DFT results

With r2SCAN meta-GGA, we obtain for Pr2NpO6 (praseodymium neptunium oxide) (No. 58) a local magnetic moment on Np excluding 4f moments of 0.98 Bohr magnetons.
With r2SCAN meta-GGA, we obtain for Zr3Pd4P3 (zirconium palladium phosphide) (No. 62) a n(Zr 4d) per atom summed over filled states of 3.1, an occupied Zr 4d band center relative to the Fermi level of -3.03 eV, a n(Pd 4d) per atom summed over filled states of 9.1, an occupied Pd 4d band center relative to the Fermi level of -3.87 eV, a n(P 3p) per atom summed over filled states of 3.7 and an occupied P 3p band center relative to the Fermi level of -4.82 eV.